Simulation summary

With r²SCAN+D4, we obtain for the (010) face of orthorhombic InNOZn in Pmc2_1 (17.4 Å slab) an ionization potential (IP) of 5.6 eV.

With r²SCAN+D3(BJ), we obtain for rhombohedral GaRhSr2 in R3m a density of electronic states g(E) within roughly 0.2 eV on either side of the Fermi level of 0.668 states/eV per atom.

Calculations on tetragonal Ag3AlAu4 in P4/mmm with PET-OMat-S (machine-learned potential) yield a lowest Γ-point phonon frequency excluding acoustic modes (imaginary reported as negative) of 34.29 cm⁻¹.

With r²SCAN+D3(BJ)-ATM, we obtain for monoclinic BGa4NP4 in Cm an atomic volume of 16 Å3/atom.

Calculations on cubic GaMnNiRu in F-43m with PBEsol+DMFT yield a largest long-lived d-shell local moment in the paramagnetic state of 3.440 Bohr magnetons and a max. instantaneous d moment of 3.630 Bohr magnetons.

Calculations on the (0001) face of hcp Ca (9.6 Å slab) with r²SCAN+D4 (remark: doubtful: it includes the strain energy of another functional's geometry) yield a surface energy γ of 0.5 J/m2.

With DFT-PBEsol, we obtain for SrGa5 in P6/mmm a lowest Γ-point phonon frequency excluding acoustic modes (imaginary reported as negative) of 66.07 cm⁻¹.

With DFT-HSE06, we obtain for neutral Ag(i) in trigonal AgAuIn2Ni in P3m1 (30-atom simulation cell) a density of electronic states g(E) within roughly 0.4 eV on either side of the Fermi level of 0.386 states/eV per atom.

With SevenNet-0 (machine-learned potential), we obtain for In2Al4AsPSb4 in Cm a Hill shear modulus of 16.91 GPa, an isotropic Young's modulus in the Voigt–Reuss–Hill (VRH) scheme of 45.44 GPa, a maximum phonon frequency at Γ (simulation cell) of 310.4 cm⁻¹, an E_mix (ref. InAl2PSb2 and InAl2AsSb2, both P3m1) of 0.121 meV per atom, an isotropic Poisson ratio (VRH) of 0.343 and a H_V (empirical estimate) of 2.554 GPa.

With DFT-PBEsol, we obtain for orthorhombic C4NbScTi2 in Imma an atomic volume of 11 Å3/atom.

With DFT-r2SCAN, we obtain for the (110) face of tetragonal CrHf2In in P4/mmm (9.2 Å slab) a density of electronic states g(E) within roughly 0.2 eV on either side of the Fermi level of 1.173 states/eV per atom.

Calculations on neutral V(Ba) in monoclinic Ba2LaO6Zr in C2/m (30-atom simulation cell) with BEEF-vdW (remark: doubtful: the cells may differ in a second way, such as a distortion that only some of them made, so their differences needn't come from the stated change) yield a density of electronic states g(E) within roughly 0.4 eV on either side of the Fermi level of 0.905 states/eV per atom.

Calculations on V2Co3Pt in Cmmm with optPBE-vdW yield a density of electronic states g(E) within roughly 0.4 eV on either side of the Fermi level of 1.159 states/eV per atom.

Calculations on the (100) face of tetragonal GeMoSi in P4/nmm (5.1 Å slab) with r²SCAN+SOC (remark: doubtful: it includes the strain energy of another functional's geometry) yield a surface energy γ of 2.1 J/m2.

Calculations on FeRhS4 in P21/c with DFT-r2SCAN yield a cell length a of 5.549 Å, a lattice constant b of 5.549 Å, a c lattice constant of 5.547 Å, a crystallographic density D_x of 5.580 g/cc, a mean nearest-neighbor separation of 2.267 Å and a lattice parameter β (conventional cell) of 90.22 °.

Calculations on a (010) film of Y2Ni2Sn (about 11 Å thick) with DFT-r2SCAN yield a workfunction of 3.8 eV.